Relaxed structures from a DFT study of the reaction N2O* → N2* + O* on Ir(111) precovered with 7.8 CO per nm²

They can include metastable forms and reference structures, such as a clean host or a free molecule. Learned potentials proposed many of the starting structures, and made any amorphous part.

A slab (C8Ir96O8), relaxed in rev-vdW-DF2 with the first 64 atoms held:
112
Lattice="10.9144 0 0 -5.4572 9.4522 0 0 0 27.5" pbc="T T F"
Ir 1.364 0.788 6
Ir 4.093 0.788 6
Ir 6.822 0.788 6
Ir 9.55 0.788 6
Ir 0 3.151 6
Ir 2.729 3.151 6
Ir 5.457 3.151 6
Ir 8.186 3.151 6
Ir -1.364 5.514 6
Ir 1.364 5.514 6
Ir 4.093 5.514 6
Ir 6.822 5.514 6
Ir -2.729 7.877 6
Ir 0 7.877 6
Ir 2.729 7.877 6
Ir 5.457 7.877 6
Ir 0 0 8.228
Ir 2.729 0 8.228
Ir 5.457 0 8.228
Ir 8.186 0 8.228
Ir -1.364 2.363 8.228
Ir 1.364 2.363 8.228
Ir 4.093 2.363 8.228
Ir 6.822 2.363 8.228
Ir -2.729 4.726 8.228
Ir 0 4.726 8.228
Ir 2.729 4.726 8.228
Ir 5.457 4.726 8.228
Ir -4.093 7.089 8.228
Ir -1.364 7.089 8.228
Ir 1.364 7.089 8.228
Ir 4.093 7.089 8.228
Ir 0 1.575 10.456
Ir 2.729 1.575 10.456
Ir 5.457 1.575 10.456
Ir 8.186 1.575 10.456
Ir -1.364 3.938 10.456
Ir 1.364 3.938 10.456
Ir 4.093 3.938 10.456
Ir 6.822 3.938 10.456
Ir -2.729 6.301 10.456
Ir 0 6.301 10.456
Ir 2.729 6.301 10.456
Ir 5.457 6.301 10.456
Ir -4.093 8.665 10.456
Ir -1.364 8.665 10.456
Ir 1.364 8.665 10.456
Ir 4.093 8.665 10.456
Ir 1.364 0.788 12.684
Ir 4.093 0.788 12.684
Ir 6.822 0.788 12.684
Ir 9.55 0.788 12.684
Ir 0 3.151 12.684
Ir 2.729 3.151 12.684
Ir 5.457 3.151 12.684
Ir 8.186 3.151 12.684
Ir -1.364 5.514 12.684
Ir 1.364 5.514 12.684
Ir 4.093 5.514 12.684
Ir 6.822 5.514 12.684
Ir -2.729 7.877 12.684
Ir 0 7.877 12.684
Ir 2.729 7.877 12.684
Ir 5.457 7.877 12.684
Ir 5.461 0.002 14.882
Ir 8.195 0.005 14.883
Ir -1.358 2.361 14.895
Ir 1.366 2.358 14.886
Ir 4.117 2.373 14.911
Ir 6.814 2.366 14.912
Ir -2.735 4.738 14.921
Ir -0.006 4.737 14.895
Ir 2.753 4.722 14.888
Ir -1.357 7.072 14.907
Ir 1.372 7.08 14.888
Ir 4.107 7.087 14.902
Ir 6.812 7.074 14.913
Ir -2.732 9.44 14.884
Ir 5.447 9.446 14.93
Ir 5.472 4.711 14.962
Ir 2.734 1.541 17.038
Ir 8.205 1.569 17.042
Ir -1.332 3.927 17.047
Ir 1.364 3.929 17.032
Ir 2.731 6.296 17.03
Ir -1.363 8.672 17.036
Ir 1.364 8.652 17.028
Ir -4.058 8.679 17.058
Ir 5.464 1.51 17.292
Ir 0.035 1.589 17.297
Ir 4.046 3.918 17.287
Ir 6.871 3.906 17.269
Ir -2.692 6.328 17.277
Ir 0.059 6.29 17.294
Ir 5.45 6.314 17.256
Ir 4.062 8.684 17.282
C 5.46 1.176 19.111
C 0.18 1.752 19.131
C 7.1 3.749 19.098
C 3.744 3.815 19.11
C 0.39 6.263 19.113
C 5.378 6.355 19.103
C -2.578 6.559 19.107
C 3.717 8.787 19.098
O 5.457 0.943 20.243
O 3.548 3.736 20.246
O 7.245 3.651 20.241
O 0.633 6.244 20.243
O -2.496 6.721 20.248
O 3.483 8.877 20.226
O 0.288 1.856 20.276
O 5.33 6.364 20.257
